First-principles data

Task: estimate the harmonic transition-state theory on r²SCAN+rVV10//rev-vdW-DF2 result for the surface step H2O* + F* → HF* + OH* on the (100) face of rhodium (remark: the same calculation in rev-vdW-DF2 missed its lab check on barriers; no saddle was found on the path).
Answer: log10 of the backward rate constant in s⁻¹ (300 °C, per site at unit coverages) 13.1